{"formula": "trigonal Na3K3Zn2NiO6", "sg": "P31m", "xc": "r2SCAN meta-GGA", "formation energy [eV per atom]": -1.1}
{"formula": "tetragonal RhNi4", "sg": "I4/mmm", "xc": "vdW-DF-C09", "remark": "doubtful: it includes the strain energy of another functional's geometry", "formation energy [eV per atom]": 0.1}
{"formula": "orthorhombic GaVO4", "sg": "Cmmm", "case": "lattice parameters set to GaTaO4 values", "xc": "HSE06 hybrid DFT", "calculated smallest direct gap [eV]": 1.741, "shear modulus (Hill average) [GPa]": 77.43, "Young's modulus (Hill average) [GPa]": 187.3, "Poisson's ratio (Hill average)": 0.209, "longitudinal speed of sound in a polycrystal [km/s]": 6.698, "transverse speed of sound in a polycrystal [km/s]": 4.061}
{"formula": "monoclinic RbKCu4Cl4I2", "sg": "Pm", "case": "under biaxial strain of +4.5% in the (100) plane", "xc": "r2SCAN meta-GGA", "energy relative to the unstrained cell [meV/atom]": 4.779, "mean in-plane stress, positive in tension [GPa]": 0.597}
{"formula": "monoclinic Co4Pd3Pt2", "sg": "C2/m", "xc": "PET-OMat-S (machine-learned potential)", "shear modulus (Hill average) [GPa]": 68.61, "Young's modulus (Hill average) [GPa]": 179.1, "Poisson's ratio (Hill average)": 0.305, "longitudinal speed of sound in a polycrystal [km/s]": 4.373, "transverse speed of sound in a polycrystal [km/s]": 2.315, "elastic Debye temperature [K]": 322.6}
{"formula": "rhombohedral CaCoF6", "sg": "R-3m", "xc": "TASK", "magnetic moment [μB per atom]": 0.6}
{"formula": "orthorhombic CaMg2MnSe4", "sg": "Fmmm", "xc": "MN15", "calculated band gap [eV]": 4.0}
{"formula": "tetragonal Mg6LaSc", "sg": "P4/mmm", "xc": "LAK", "calculated band gap [eV]": 0.0}